DFT results

compound & space group & system & theory & result \\
\hline
Cl1 Lu1 Mo1 O4 & #2 & (001) in-plane biaxial strain of -1% & DFT-PBEsol & strain energy 1.564 meV per atom; average in-plane normal stress (+ tensile, − compressive) -1.505 GPa \\
Li1 Pt1 Sc1 Si1 & #216 & (001) in-plane biaxial strain of -1% & SevenNet-l3i5 (machine-learned potential) & strain energy -0.126 meV per atom; average in-plane normal stress (+ tensile, − compressive) 0.179 GPa \\
Li1 O4 P1 Zn1 & #82 & +1% strain along [100], no Poisson relaxation & DFT-PBEsol & strain energy 0.343 meV per atom; uniaxial stress σ (positive in tension) 0.929 GPa \\
K1 Nb1 O3 & #99 & +1% uniaxial strain parallel to [001] & DFT-PBEsol & strain energy 0.464 meV per atom; uniaxial stress σ (positive in tension) 1.082 GPa \\
In4 S3 Se1 & #8 & (100) in-plane biaxial strain of -1% & r2SCAN+D3(BJ) & strain energy 1.628 meV per atom; average in-plane normal stress (+ tensile, − compressive) -0.969 GPa \\
Ga1 In2 P3 & #119 & (001) in-plane biaxial strain of -0.75% & DFT-PBEsol & strain energy 0.892 meV per atom; average in-plane normal stress (+ tensile, − compressive) -0.780 GPa \\
In2 S1 Sn1 & #122 & +2.25% uniaxial strain parallel to [110] & mBEEF & strain energy 2.310 meV per atom; uniaxial stress σ (positive in tension) 1.077 GPa \\
Al2 Ba1 Ga2 O8 Sr1 & #147 & (0001) in-plane biaxial strain of +1% & DFT-r2SCAN & strain energy 2.040 meV per atom; average in-plane normal stress (+ tensile, − compressive) 2.299 GPa \\
Rb2HfCl2I4 & C2/m & +1% uniaxial strain along [100], other dimensions held & DFT-PBEsol & strain energy 0.250 meV per atom; uniaxial stress σ (positive in tension) 0.217 GPa \\
Ga2SiSe & I-42d & -0.5% biaxial strain in the (100) plane & SevenNet-l3i5 (machine-learned potential) & strain energy 0.252 meV per atom; average in-plane normal stress (+ tensile, − compressive) -0.334 GPa \\
Au3 Pt1 & #12 & (001) in-plane biaxial strain of +2.4% & SevenNet-l3i5 (machine-learned potential) & strain energy 6.033 meV per atom; average in-plane normal stress (+ tensile, − compressive) 2.105 GPa \\
4H-Ag & P63/mmc & +2.4% uniaxial strain along [11-20] & EAM (force field) & strain energy 2.664 meV per atom; uniaxial stress σ (positive in tension) 1.943 GPa \\